SiO2(101) (α-cristobalite, 4.9 single silanols/nm²), band of the bend of OH bonded to Hf and Si (the lower in wavenumber of 2 such; one mode per cell) at the reacting site before the step Hf-O-H* + AlMe3 → Hf-O-AlMe2* + CH4 (earlier: HfCl4 binds at O-H and loses Cl as HCl, then H2O replaces the grafted group's Cl with OH, releasing HCl (three times)), 1.6 nm² surface cell / r2SCAN+rVV10 (remark: not checked against measurements; less sure, as it couples to atoms that were held) / surface-normal component of the infrared intensity per cell: 17 km/mol
adsorbate-free Mo(110), band of the rock of CH3 bonded to N (the highest in wavenumber of 4 such; one mode per cell) at the reacting site before the step NMe2* → MeN=CH2* + H* (earlier: NMe2 is adsorbed alone), 1.1 nm² surface cell / PBEsol (remark: not checked against measurements) / surface-normal component of the infrared intensity per cell: 5.9 km/mol
β-Si3N4(0001) covered with NH2 (6.0 nm⁻²) and NH (6.0 nm⁻²), band of the scissor of NH2 bonded to Hf (one mode per cell) at the reacting site before the step N-Hf(NH2)(NEtMe)2* + NH3 → N-Hf(NH2)2(NEtMe)* + HNEtMe (earlier: Hf(NEtMe)4 binds at N-H and loses NEtMe as HNEtMe, then NH3 replaces the grafted group's NEtMe with NH2, releasing HNEtMe), 1.5 nm² surface cell / rev-vdW-DF2 (remark: not checked against measurements) / surface-normal component of the infrared intensity per cell: 3.4 km/mol
amorphous InGaZnO4 with 6.9 OH per nm², band of the symmetric Si-Cl stretch of Cl bonded to Si (the 2nd highest in wavenumber of 3 such; one mode per cell) at the reacting site before the step O-Si(SiCl3)Cl2* + H2O → O-Si(SiCl3)Cl(OH)* + HCl (earlier: Si2Cl6 binds at O-H and loses Cl as HCl; SiCl3 = trichlorosilyl), 1.2 nm² cell / PBEsol (remark: not checked against measurements; one small patch, and a learned potential made the glass) / surface-normal component of the infrared intensity per cell: 17 km/mol
H-covered Si(110), band of the bend of GeH bonded to three Si (4 modes per cell) at the reacting site before the step H* + H* → H2(g) (at two top atoms that face each other across a trough (Ge-H and Ge-H)), 1.3 nm² cell / rev-vdW-DF2 (remark: not checked against measurements) / surface-normal component of the infrared intensity per cell: 2.1 km/mol
hydroxylated m-HfO2(-111) surface (OH coverage: 2.3 nm⁻² terminal, 2.3 nm⁻² bridging), band of the skeletal bend at CH bonded to two C and Ru (mixed with the antisymmetric Ru-C stretch of CH bonded to two C and Ru; 2 modes per cell) at the reacting site after the step O-H* + RuCp2 → O-Ru(C5H5)* + CpH, 1.3 nm² surface cell / PBEsol (remark: not checked against measurements; the product may have lower forms; rough, from few k-points) / integrated IR absorption intensity per cell, summed over both in-plane polarisations: 220 km/mol
Ru(0001), with a quarter layer of O in hcp hollows (2×2), band of the Zn-C stretch of CH2 bonded to C and Zn (one mode per cell) at the reacting site after the step ZnEt2 → ZnEt* + Et*, 1.0 nm² cell / PBEsol (remark: not checked against measurements; the product may have lower forms) / surface-normal component of the infrared intensity per cell: 6.3 km/mol
fluorinated α-Al2O3(0001), with 15.3 bridging F per nm², band of the symmetric Al-F stretch of F bonded to two Al (mixed with the skeletal bend at Al bonded to three F and three O; one mode per cell), 1.4 nm² surface cell / PBEsol (remark: not checked against measurements; less sure, as it couples to atoms that were held) / surface-normal component of the infrared intensity per cell: 660 km/mol
hydroxylated hexagonal La2O3(0001) at a coverage of 10.0 OH per nm², band of the bend of OH bonded to three La (mixed with the bend of OH bonded to two La; the 2nd highest in wavenumber of 3 such; 2 modes per cell) at the reacting site before the step O-H* + MoO2Cl2 → O-MoO2Cl* + HCl, 1.2 nm² surface cell / rev-vdW-DF2 (remark: not checked against measurements; one of several forms of this termination) / surface-normal component of the infrared intensity per cell: 33 km/mol
clean Si0.25Ge0.75(001)-2×1, band of the bend of SiH bonded to two Ge and Si (the lower in wavenumber of 2 such; one mode per cell) at the reacting site after the step BH3(g) → BH2* + H* (at the two atoms of one dimer (bare Si and bare Si)), 2.5 nm² surface cell / r2SCAN+rVV10 (remark: not checked against measurements; the product may have lower forms) / surface-normal component of the infrared intensity per cell: 0.1 km/mol
adsorbate-free Rh(111), band of the symmetric Rh-C stretch of CH2 bonded to C and two Rh (mixed with the skeletal bend at CH2 bonded to C and two Rh; skeletal bend at Rh bonded to C and 9 Rh; one mode per cell) at the reacting site before the step Et* + H* → C2H6 (earlier: C2H6 dissociates at a bond to H), 1.0 nm² surface cell / r2SCAN+rVV10 (remark: not checked against measurements) / surface-normal component of the infrared intensity per cell: 0.1 km/mol
clean Si0.5Ge0.5(001)-2×1, band of the twist of SiH2 bonded to two Si (mixed with the wag of SiH2 bonded to two Si; rock of SiH3 bonded to Si; one mode per cell) at the reacting site after the step Si2H6(g) → Si2H5* + H* (at the two atoms of one dimer (bare Si and bare Si)), 2.5 nm² surface cell / r2SCAN+rVV10 (remark: not checked against measurements; the product may have lower forms) / surface-normal component of the infrared intensity per cell: 6.8 km/mol
adsorbate-free Pt(111), band of the antisymmetric Pt-O stretch of O bonded to three Pt (2 modes per cell) at the reacting site after the step RuO4 → RuO3* + O*, 1.1 nm² surface cell / r2SCAN+rVV10 (remark: not checked against measurements; the product may have lower forms) / surface-normal component of the infrared intensity per cell: 0.0 km/mol
(2×1)-reconstructed Ge(100) surface with each dimer atom capped by a single H, band of the N-C stretch of CH3 bonded to N (mixed with the C-C stretch of CH3 bonded to C; the lower in wavenumber of 2 such; 3 modes per cell) at the reacting site after the step Ge-H* + Hf(NEtMe)4 → Ge-Hf(NEtMe)3* + HNEtMe, 1.3 nm² surface cell / PBEsol (remark: not checked against measurements; the product may have lower forms; rough, from few k-points) / integrated IR absorption intensity per cell, summed over both in-plane polarisations: 130 km/mol
adsorbate-free Ir(111), band of the C-H stretch of CH3 bonded to N (the highest in wavenumber of 3 such; 2 modes per cell) at the reacting site before the step NMe2* + H* → HNMe2 (earlier: HNMe2 dissociates at a bond to H), 1.0 nm² surface cell / PBEsol (remark: not checked against measurements) / surface-normal component of the infrared intensity per cell: 25 km/mol